Computed values

Compound; Case; Theory; Remark; Result
bare CoSi2(111), ending in a Si-Co-Si trilayer; ordered monolayer of the amine C10H6F17N (R-NH2 → RNH2*, R = 1H,1H,2H,2H-perfluorodecyl), 2.34 molecules/nm², 2 per cell; rev-vdW-DF2; "this kind of calculation missed its lab check; such changes were mostly too negative"; work function shift ΔΦ on coating -1.49 eV
the aqueous equilibrium [Sc(C6H5O7)(H2O)4] ⇌ [Sc(C6H5O7)(OH)(H2O)3]⁻ + H⁺; ligand, in any protonation state: citrate; LC-ωPBE-D3(BJ)/SMD//B3LYP-D4 with no outer waters and a literature proton hydration energy; "the same calculation in ωB97M-V/SMD missed its lab check; the method's mean absolute error on like measurements is 4.1 log units"; acid ionization constant (pK_a) at 25 °C 10.3
rearranged form of amorphous Si3N4 with F and NH, after replacing 5.2 N per nm² by 3 F each; removal of one surface atom as SiF4(g), 1.16 nm² cell; rev-vdW-DF2//r2SCAN+rVV10; "not checked against measurements; a rebuilt layer, which a real surface needn't reach; an upper bound; one patch of a glass that a learned potential made"; minimum removal energy over the sites sampled, any ligands coming from the surface 2.27 eV
amorphous Ga-Zn oxide (Ga:Zn = 1:5); "Zn atom (bonded to 5 O; 3.17 Å from the defect) at an O vacancy with one H 2.4 Å away (charge -1; as H on metal; the missing O was bonded to 4 Zn; the metals nearest to the vacant site are Zn at 1.6 Å, Zn at 1.6 Å, Zn at 1.8 Å, Zn at 2.3 Å and Zn at 3.2 Å)"; LAK on r2SCAN geometries; "such values missed their lab check; a learned potential made the glass; the structure isn't a minimum in HSE06; it may ionize in a larger cell; metals trap two of the electrons, and in HSE06 such forms are almost never as stable as charge +1"; ⁶⁷Zn quadrupolar coupling constant C_Q -9.5 MHz